crystal & space group & case & functional & result \\
\hline
monoclinic Ru2Ni2GeSi3 & Pm, monoclinic & - & GGA-PBEsol & formation energy from the elements -0.5 eV per atom \\
monoclinic Au2AsPO8 & C2, monoclinic & - & GGA-PBE & formation energy from the elements -1.0 eV per atom \\
InGa4Al3N8 & Cm & +2% uniaxial strain along [001] & SevenNet-0 (machine-learned potential) & energy relative to the unstrained structure 3.497 meV per atom; stress along the uniaxial loading direction (positive for tension) 4.791 GPa \\
SnSiO4 & P21 & - & PBE0@PBE & computed electronic band gap 5.0 eV \\